DFT results

Compound & Space group & Theory & CIELAB lightness L* & a* (CIELAB colour) & CIELAB b* & CIELAB chroma C* \\
\hline
La3Au2In & P4/mmm & DFT-r2SCAN & 83 & -3 & 7 & 8 \\
tetragonal Rh5Cu & P4/mmm, No. 123 & DFT-r2SCAN & 91 & 0.00 & 3 & 3 \\
tetragonal FeCo3 & I4/mmm, No. 139 & DFT-r2SCAN & 83 & -1 & 6 & 6 \\
SnGeSe3 & P-31m & r2SCAN+rVV10 & 66 & 0.00 & 1 & 1 \\
rhombohedral Hf3Nb3Sn2 & R32, No. 155 & DFT-r2SCAN & 79 & -1 & 5 & 5 \\
tetragonal Y3NbRu4 & P4/mmm, No. 123 & DFT-r2SCAN & 76 & 1 & 4 & 4 \\
tetragonal FeIr3Al2 & P4/mmm, No. 123 & DFT-r2SCAN & 74 & 0.00 & -3 & 3 \\
tetragonal La2Pt3CuP4 & P-4m2, No. 115 & DFT-r2SCAN & 70 & 1 & -5 & 5 \\